Mo3SnTe8, sheet, +2.4% biaxial strain in its plane by DFT-PBE (remark: doubtful) -> work function Φ 4.57 eV
TaMoSe4, sheet by DFT-PBE -> work function Φ 5.41 eV
WMoTe4, sheet by PBEsol+SOC -> work function Φ 4.44 eV
ordered FeS0.5Se0.5, nanosheet, +3% uniaxial strain along a shortest lattice vector by DFT-r2SCAN (remark: doubtful: the k-mesh, or the interpolation on it, may be too coarse) -> work function Φ 4.69 eV
tantalum(IV) telluride, nanosheet by r2SCAN+rVV10 -> work function Φ 5.05 eV
MoReS4, nanosheet, -1.6% biaxial strain in its plane by optB88-vdW -> work function Φ 4.78 eV
NaC12, nanosheet by DFT-PBE -> work function Φ 3.52 eV
VOCl, sheet by DFT-PBEsol -> work function Φ 5.20 eV
SnMoS4, nanosheet, +2% biaxial strain in its plane by DFT-PBE -> work function Φ 6.05 eV
TaMoTe4, sheet by DFT-PBEsol -> work function Φ 5.04 eV
ordered Ta0.5Nb0.5MoSe4, nanosheet, +0.75% uniaxial strain in its plane, at right angles to a shortest lattice vector by DFT-r2SCAN -> work function Φ 5.64 eV
zirconium(IV) telluride, nanosheet, +1% uniaxial strain along a shortest lattice vector by DFT-PBEsol -> work function Φ 4.93 eV
MoReSe4, nanosheet by DFT-PBEsol -> work function Φ 4.36 eV
CoSb2S4, nanosheet by DFT-PBEsol -> work function Φ 4.79 eV
TiSSe, nanosheet by DFT-PBE (remark: doubtful) -> work function Φ 5.46 eV
niobium(IV) sulfide, nanosheet by DFT-PBE -> work function Φ 5.34 eV
VWS2Se2, sheet by MS2 (remark: doubtful) -> work function Φ 5.38 eV
MoZrS4, nanosheet, on the lattice of HfZrS4 by DFT-PBEsol -> work function Φ 5.65 eV
MoZrSe4, nanosheet by DFT-r2SCAN -> work function Φ 5.86 eV
MoReS2Se2, nanosheet, -0.75% biaxial strain in its plane by PBE+SOC (remark: doubtful) -> work function Φ 4.04 eV
PbTiS3, nanosheet by DFT-PBE (remark: doubtful) -> work function Φ 6.41 eV
cobaltous chloride, nanosheet by DFT-PBEsol -> work function Φ 5.87 eV
vanadium(IV) sulfide, nanosheet, on the lattice of SnS2 by optB88-vdW -> work function Φ 6.28 eV
ordered ZrS1.5Se0.5, nanosheet, on the lattice of Mo2S3Se by DFT-r2SCAN (remark: doubtful) -> work function Φ 5.57 eV
nickelous oxide, nanosheet, +1.5% biaxial strain in its plane by DFT-PBEsol -> work function Φ 5.03 eV
Sc2C2IBr, sheet, on the lattice of Y2C2IBr by DFT-PBE (remark: doubtful) -> work function Φ 4.92 eV
FePTe3, nanosheet, +2% uniaxial strain in its plane, at right angles to a shortest lattice vector by DFT (LDA) (remark: doubtful) -> work function Φ 4.94 eV
TaSnS4, nanosheet by DFT-PBE -> work function Φ 5.56 eV
vanadium tribromide, nanosheet, +0.5% biaxial strain in its plane by DFT-PBEsol -> work function Φ 5.49 eV
GeSb2Te4, sheet, +2% biaxial strain in its plane by PBEsol+SOC (remark: doubtful) -> work function Φ 4.65 eV
GeSSe, nanosheet by DFT (LDA) (remark: doubtful) -> work function Φ 6.00 eV
TaWS4, sheet by DFT-PBEsol -> work function Φ 5.87 eV